Computed values

| formula | space group | functional | Poisson's ratio (Hill) | aggregate compressional wave velocity V_P [km s⁻¹] | speed of sound (shear waves, polycrystal) [km s⁻¹] | Θ_D (elastic) [K] |
|---|---|---|---|---|---|---|
| Fe5MoGe2 | P-4m2 | PBEsol | 0.319 | 5.934 | 3.057 | 444.4 |
| NiAg7 | Fm-3m, #225 | PBEsol | 0.352 | 4.177 | 1.994 | 265.7 |